Calculated properties

MgMoPt (F-43m), wavelength: 633, thickness: 10 by PBE, for the best-conducting or the mean polarisation => lowest plasmon resonance energy (max-conductivity or avg. polarization) 14.11 eV
Li1 Sb2 Tl1 (P4/mmm, no. 123) by r2SCAN, for the best-conducting or the mean polarisation => lowest plasmon resonance energy (max-conductivity or avg. polarization) 11.97 eV